According to HSE06 on r2SCAN geometries, an O atom (bonded to 3 In and 1 Zn; 3.89 Å from the defect) at an O vacancy with one H 2.7 Å away (charge -1; as H on metal; the missing O was bonded to 1 In and 3 Zn; the metals nearest to the vacant site are Zn at 1.6 Å, Zn at 1.8 Å, In at 2.0 Å, Zn at 2.2 Å and Zn at 3.1 Å) in amorphous phase of In-Ga-Zn-O with 5:1:6 cation stoichiometry (remark: such values missed their lab check; a learned potential made the glass; it may ionize in a larger cell; metals trap two of the electrons, and in HSE06 such forms are almost never as stable as charge +1) has a ¹⁷O quadrupole coupling C_Q (eQV_zz/h) of -1.76 MHz.

According to HSE06+D3(BJ)//r2SCAN+rVV10, an isolated Y adatom on monolayer-H-covered diamond(111), one H bonded to each top C atom (remark: the same calculation in r2SCAN+rVV10 missed its lab check on metal adatoms) has an adatom adsorption energy E_ads (gas-phase atom as zero, negative if bound) of -0.526 eV.

According to HSE06 ΔSCF on r2SCAN+rVV10 geometries, a surface N atom (bonded to 3 Si; 0.4 Å below the adsorbate-free surface's top heavy atom; N-Si 1.68 to 1.78 Å) beside reacted SF6 (split into F2S (on N) and 4 × F (on Si)) on bare β-Si3N4(0001) (coverage 0.67 per nm²) (remark: its lab check passed, but had no case like this; the surface is metastable, as it has a lower form; other products may be lower) has a binding energy Eb of the nitrogen 1s level with respect to the vacuum level of the surface without adsorbates (calibrated to one measured line) of 403.25 eV and a XPS chemical shift of N 1s from the substrate component of 0.59 eV.

At the r2SCAN ΔSCF on r2SCAN+rVV10 geometries level, an F atom (bonded to Cl, and to Mg of the surface; one of 2 alike) of intact adsorbed ClF3 on pristine MgO(100) (at a coverage of 0.71/nm²) (remark: not checked against measurements; at best metastable, as a reacted form is lower) shows an initial-state part of the F 1s shift (relative to F bonded to Cl in gaseous ClF3, F-Cl 1.71 Å) of -1.33 eV.

At the r²SCAN level, S on O's site next to a vacancy of O in beta-Ga2O3 [C2/m] (on the O site with 3 Ga neighbours at a mean 1.91 Å and the O site with 3 Ga neighbours at a mean 1.87 Å, net spin 1 μB at charge +1 and 0 μB at charge 0, in a metastable form at charge +1) (remark: one charge is never the lowest (negative U); such values missed their lab check) shows an emission FWHM at 0 K for electron capture in charge state +1 of 0.49 eV.

According to rev-vdW-DF2, the reaction CH3CH2C(O)CHCCCH* → CH2CH2C(O)CHCCCH* + H* on Ir(100) (remark: not checked against measurements) has a reaction energy at infinite separation of the adsorbed species of -0.40 eV.

According to HSE06+D3(BJ), a V_S–NH complex near the a-SiO2/monolayer MoS2 interface (1.5 Å from interface 1 in monolayer MoS2) (remark: one site in one model; not checked against measurements) has a NH binding energy (positive = bound) vs. the free radical, charge state 0 before and after of 6.53 eV, a binding energy (positive if bound) relative to a free NH radical (Fermi level at the VBM of monolayer MoS2) of 6.53 eV and a binding energy (positive if bound) relative to a free NH radical (Fermi level at mid-gap of monolayer MoS2) of 6.53 eV.

At the optB88-vdW//rev-vdW-DF2 level, RuF5 adsorbed on Ru(0001) precovered with 9.8 O per nm² (1.02 nm² cell) (remark: the same calculation in rev-vdW-DF2 missed its lab check on clean surfaces; it binds differently on the clean surface) shows a change in adsorption energy relative to the clean surface (positive = weaker binding) of 2.22 eV.

According to G0W0@ωB97X-D3(BJ)//ωB97X-D3(BJ), gaseous SnCl3(NCO) (name: trichloro(isocyanato)tin) (remark: not checked against measurements) has a binding energy of occupied level 2 counted down from the HOMO, degenerate levels counted once of 12.6 eV, a binding energy of occupied level 3 counted down from the HOMO, degenerate levels counted once of 12.9 eV, a binding energy of occupied level 4 counted down from the HOMO, degenerate levels counted once of 13.1 eV, a binding energy of occupied level 5 counted down from the HOMO, degenerate levels counted once of 14.4 eV, a binding energy of occupied level 6 counted down from the HOMO, degenerate levels counted once of 16.0 eV and a binding energy of occupied level 7 counted down from the HOMO, degenerate levels counted once of 16.5 eV.

At the ωB97M-V/SMD//B3LYP-D4 level, the first transition state in the aqueous cleavage of the Si-C bond of SiF3-C6H5 (a cluster model of a low-k film, as made or after a plasma) by acid hydrolysis with H3O⁺ (3 further explicit waters, etchant at 1 mol/L, associative path; at this point: Si-O forms) shows a Wiberg bond index of the Si–C bond to the leaving group of 0.78, an IAO charge on the central Si atom of 1.96 e, a leaving-carbon IAO charge of -0.47 e and a bond order (Wiberg) of the nascent Si–O bond of 0.21.

According to PBEsol, antipolar o-Hf0.5Zr0.5O2 (Pbca) with 6.25% Pr cation substitution compensated by 1.56% vacancies on the O sublattice (zero stress, one Hf15Zr15Pr2O63 special quasirandom structure (SQS)) (remark: not checked against measurements) has a min(apc, bpc, cpc) of 5.033 Å, an intermediate pseudocubic lattice parameter of 5.098 Å and a max(apc, bpc, cpc) of 5.257 Å.

According to HSE06 on r2SCAN geometries, a Ga atom (bonded to 5 O; to 4 O without the defect; 3.46 Å from the defect) at an O vacancy (charge +2; the missing O was bonded to 1 In and 2 Ga; nearest metals In at 1.8 Å, Ga at 2.2 Å, Ga at 2.5 Å, In at 3.2 Å and Ga at 3.5 Å) in amorphous phase of In-Ga-Zn-O with 1:4:1 cation stoichiometry (remark: such values missed their lab check; a learned potential made the glass; includes a lasting rearrangement of the glass) has a ⁷¹Ga quadrupole coupling constant (C_Q) of 22.5 MHz.

At the r2SCAN+rVV10 level, an unsupported (-111) nanosheet comprising 6 cationic layers of m-ZrO2 (P21/c) (no adsorbates, 1 Ta substituting for Zr and 1 N substituting for O per 44 Å² supercell, dopants in the second cation plane) (remark: not checked against measurements) shows a shortest Ta–N distance of 2.04 Å and an average bond vector change in regions remote from the dopants of 0.01 Å.

According to r2SCAN+rVV10//rev-vdW-DF2, the reaction Zr(cyclo[CCHCHCHCH])(N(CH3)2)3* → Zr(N(CH3)2)3* + cyclo[CCHCHCHCH]* on Al-terminated D023-ZrAl3(110) (remark: the same calculation in rev-vdW-DF2 missed its lab check) has a barrier height from the adsorbed reactant to the transition state of 0.75 eV.

According to ωB97X-D3(BJ), the gas-phase ligand exchange SiBr4 + Al(N(CH3)2)3 → SiBr3N(CH3)2 + Al(N(CH3)2)2Br has an interatomic distance R(Si-N) of the newly created bond in the first product of 1.69 Å, a Mayer bond order of the new Si-N bond in the first product of 1.29, a charge on Si in the first product from Hirshfeld population analysis of 0.32 e, an Al–Br internuclear separation for the new bond in the second-listed product of 2.26 Å, a Mayer bond order of the second product's new aluminum–bromine bond of 1.12 and a Hirshfeld partial charge q(Al) in the second product of 0.54 e.

At the r2SCAN+rVV10 on r2SCAN geometries level, one impact of a neutral 5 eV O atom on HfO2(-111) (monoclinic, fluorinated, 18.3 F/nm²) (straight down the normal, aimed 1.14 Å off the F atom sitting 1.0 Å above the top and 1.30 Å off the Hf atom sitting 0.5 Å below the top, slab at 0 K, at the point of strongest force on the projectile) (remark: not checked against measurements; one trajectory, not a mean) shows an E_pot − E_pot(slab at rest, projectile at ∞) of 2.44 eV.

At the DD-RSH-CAM level, Pb_Mg in MgZn7Se8 [No. 216] (alloy with an ordered atomic arrangement) shows a zero-phonon line for electron capture in charge state +1 of 1.67 eV, a reorganisation energy λ for electron capture by a centre of charge +1 of 0.35 eV, a mean phonon energy Eph for capture of an electron by the +1 charge state of 24 meV, a lower bound on the electron–phonon coupling strength (Huang–Rhys S) for electron capture at defect charge +1 of 14.7, a configuration-coordinate crossing-point barrier for electron capture by the +1 charge state of 1.22 eV and a PL band maximum ħω_max for radiative capture of a CBM electron in charge state +1 of 1.32 eV.

At the DD-RSH-CAM level, a vanadium-for-Pb substitution in lead zirconate titanate 50/50 [No. 160] (substitutional site 3a, coordination number 9 with O ligands, mean bond length at the site 2.77 Å) (remark: less sure for a partly filled d or f shell; the carriers may be the host's own; a charge may not be stable; this method missed its lab check) shows a (-1/0) acceptor level above the valence band of 3.15 eV, a (-1/0) acceptor level below the conduction band of 1.26 eV, a (-3/-1) transition level above the valence band of 3.65 eV and a (-3/-1) transition level below the conduction band of 0.77 eV.

According to r²SCAN, a substitutional silicon defect (Si_C) near the SiO2-on-SiC interface (4H polytype, (1-100) plane) (4-fold Si-coordinated site in 4H-SiC, 1.9 Å away from interface 1) (remark: one site in one model; shallow levels aren't counted) has a lowest-formation-energy charge state with the Fermi level at the valence band edge of 4H-SiC of 1 e and a lowest-formation-energy charge state at the 4H-SiC conduction band minimum of 0.00 e.

According to r²SCAN, an O atom (neighbours Ga at 1.84 Å (which has 4 O), In at 2.17 Å (6 O), In at 2.19 Å (3 O); 2.91 Å from the defect) at an O vacancy holding one H (charge 0; as H on metal; the missing O was bonded to 2 In and 1 Zn; nearest metals In at 2.1 Å, Zn at 2.2 Å, In at 2.4 Å, Ga at 3.1 Å and Ga at 3.8 Å) in amorphous InGaZnO4 of low density (4.75 g/cm³) (remark: not checked against measurements; a learned potential made the glass; it may ionize in a larger cell; this form is never the stable one in HSE06) has a Fermi contact coupling A_iso of ¹⁷O of -121 MHz, an oxygen-17 principal hyperfine parameter A of smallest magnitude of -113 MHz, an intermediate-magnitude principal value of the ¹⁷O hyperfine tensor of -113 MHz and an oxygen-17 principal hyperfine parameter A of largest magnitude of -136 MHz.

According to transition-state theory with Eckart tunneling on PW6B95-D3(BJ)//ωB97X-D3(BJ), the gas-phase protolysis CrO2Cl2 + HN(CH3)2 → CrO2(N(CH3)2)Cl + HCl (remark: the same calculation in ωB97M-V missed its lab check on rates) has a log10(k∞/cm³ molecule⁻¹ s⁻¹) at 100 °C of -19.7, a log10(k∞/cm³ molecule⁻¹ s⁻¹) at 200 °C of -18.6, a log10(k∞/cm³ molecule⁻¹ s⁻¹) at 300 °C of -17.9 and a log10(k∞/cm³ molecule⁻¹ s⁻¹) at 400 °C of -17.3.

At the r2SCAN with a full core hole level, an O atom (neighbours Ga at 1.87 Å (which has 4 O), In at 2.06 Å (7 O), In at 2.18 Å (6 O); 3.84 Å from the defect) at an O vacancy (charge 0; the missing O was bonded to 1 In and 2 Ga; nearest metals Ga at 1.5 Å, In at 1.5 Å, Ga at 2.5 Å, Ga at 3.3 Å and In at 3.4 Å) in amorphous In-Ga-O with In:Ga = 1:2 (remark: such values missed their lab check; a learned potential made the glass) shows an O K-edge onset energy relative to that of the same atom in the defect-free cell of -0.26 eV and a centre-of-gravity shift of the O K-edge absorption spectrum with respect to the same atom in the defect-free cell of -0.05 eV.

According to binary-encounter-Bethe (BEB) theory on G0W0 levels//ωB97X-D3(BJ), gaseous SnH (name: tin monohydride) (remark: this method missed its lab check) has a peak electron-impact TICS of 5.98 Å².

According to rev-vdW-DF2, the band of the N-C stretch of CH2 bonded to C and N (mixed with the N-C stretch of CH3 bonded to N; 2 modes per cell) at the reacting site after the step O-H* + O-Hf(NEtMe)3* → (O)2Hf(NEtMe)2* + HNEtMe (earlier: Hf(NEtMe)4 binds at O-H and loses NEtMe as HNEtMe) on amorphous SiO2 surface model (OH coverage = 4.1 nm⁻²) (cell area 1.5 nm²) (remark: not checked against measurements; one small patch, and a learned potential made the glass; the product may have lower forms) has an IIR per cell (E ⊥ surface) of 6.2 km/mol.

At the HISS level, O vacancy in the vicinity of the a-SiO2/a-ZrO2 interface (at a depth of 5.7 Å in amorphous ZrO2 from interface 2, 3-fold coordinated by Zr) (remark: one site in one model; the same calculation in HSE06 missed its lab check) shows a Hubbard U of the defect level, U_eff, with q = 0 as the middle charge state of 1.25 eV and a Hubbard U of the defect level, U_eff, with q = -1 as the middle charge state of 0.16 eV.

At the r2SCAN with half a core hole level, an O atom (neighbours Zn at 1.97 Å (which has 4 O), In at 2.04 Å (6 O), In at 2.09 Å (5 O)) in amorphous phase of In-Ga-Zn-O with 2:1:2 cation stoichiometry (quenched structure 6, no defects, broadening of 1 eV, energy axis shifted so the ZnO peak matches experiment) (remark: such values missed their lab check; a learned potential made the glass) shows an O K-edge onset energy (σ = 0.25 Mb) of 531.60 eV, an intensity-weighted mean energy of the O K-edge absorption (528–548 eV) of 538.46 eV, a position of the 1st of 2 absorption peaks at the O K edge of 535.3 eV and an O K-edge photoabsorption peak location (no. 2 of 2) of 538.9 eV.

At the r2SCAN+rVV10 level, a gain peak (mostly the umbrella of CH3 bonded to three Mo) in the infrared difference spectrum (after less before, reacting groups only, field normal to the surface, 20 cm-1 line width) of the step Pt(MeCp)Me3 → Pt(MeCp)Me2* + Me* on clean Mo(110) surface (cell area 1.1 nm²) (remark: not checked against measurements; other bonds also changed, which the equation doesn't show; the product may have lower forms) shows an increase in infrared intensity per cell (equivalent single line of the same height) of 5.2 km/mol.

According to HSE06 ΔSCF on r2SCAN+rVV10 geometries, a Mo atom (in F4Mo; bonded to 4 F, and to 2 O of the surface) of reacted MoF6 (split into F4MoO (with O from the slab, on O and Ti) and 2 × F (on Ti)) on clean rutile TiO2(110) surface (at a coverage of 0.87/nm²) (remark: not checked against measurements; other products may be lower; less sure, as electrons probably drifted into a level that the hole pulls down; less sure for a transition metal in a compound) has a Mo 3d5/2 binding energy shift relative to Mo bonded to 6 F in gas-phase MoF6 of -4.87 eV.

According to HSE06, a Ge dangling bond (backed by two Ge and one O) near the interface of SiO2 on Ge(001) (0.6 Å into the Ge from interface 1, total charge 0, reaction: Ge• + HCl → Ge-Cl + H) (remark: one path at one site in one model; a route with other bond changes is lower; the released atom ends up bonded, not free; an end point may not be fully relaxed; may include a change elsewhere in the stack; more than one step, with one saddle converged; the path dips below its start; not checked against measurements) has an energy barrier from the initial state to the transition state of 1.32 eV.

According to HSE06 on r2SCAN geometries, an O atom (neighbours Zn at 1.91 Å (which has 4 O), Zn at 1.94 Å (4 O), Zn at 2.00 Å (4 O), Zn at 2.01 Å (3 O); 2.55 Å from the defect) at interstitial H (charge -1; as H on metal; nearest metals Zn at 1.7 Å, Zn at 1.8 Å, Zn at 2.2 Å, Zn at 2.7 Å and Zn at 2.7 Å) in amorphous In-Zn-O with In:Zn = 1:5 (remark: such values missed their lab check; a learned potential made the glass; usually not the lowest form at this charge) has a ¹⁷O quadrupole coupling C_Q (eQV_zz/h) of -2.70 MHz and an asymmetry parameter η of the electric field gradient tensor of 0.23.

According to rev-vdW-DF2, the reaction CH2CO* → CH2* + CO* on Si-terminated MnP-type RhSi(011) (axes b < a < c) precovered with 15.2 Si per nm² (1.58 nm² cell) has a breaking C–C bond length in the transition state of 2.12 Å, a ν‡ (magnitude of the imaginary frequency, fixed slab) of 280 cm⁻¹, a q_ads(TS), net Bader charge of -1.44 e and a zero-point vibrational energy correction to the forward reaction barrier of -0.09 eV.

At the LAK on r2SCAN geometries level, an O atom (bonded to 1 Ga and 2 Zn; 3.05 Å from the defect) at interstitial H (charge -1; as H on metal; nearest metals Zn at 1.6 Å, Zn at 1.8 Å, Ga at 3.1 Å, Ga at 3.1 Å and Zn at 3.3 Å) in amorphous Ga-Zn-O with Ga:Zn = 1:1 (remark: such values missed their lab check; a learned potential made the glass; usually not the lowest form at this charge) shows a ¹⁷O quadrupole coupling C_Q (eQV_zz/h) of 5.00 MHz.